Crystal & System & Functional & Remark & Energy relative to the polar form [meV per 4-atom cell] \\
\hline
single-layer SnS-type SiGeSe$_{2}$ with upper Si/Se and lower Ge/Se atoms & in a form that is relaxed from a start with the two planes slid opposite ways, and the metals close together between the chalcogens, on the polar form's lattice & r²SCAN & not checked against measurements; the gap closes away from the polar form, so it's sensitive to the k-mesh & -245.11 \\
single-layer SnS-type SnSiTe$_{2}$ with upper Si/Te and lower Sn/Te atoms & paraelectric reference structure, lattice constants of the ferroelectric phase & r2SCAN+rVV10 & not checked against measurements & 240.86 \\
SnS-type monolayer Pb$_{2}$SeTe with Pb and Se in the upper half and Pb and Te in the lower half & undisplaced configuration, lattice relaxed independently & PBEsol & not checked against measurements & 0.43 \\
an SnS-type monolayer of Pb2SSe (Pb and S above, Pb and Se below) & in a form with no polar shift, on its own relaxed lattice & LDA & not checked against measurements; it has no polar well & 0.00 \\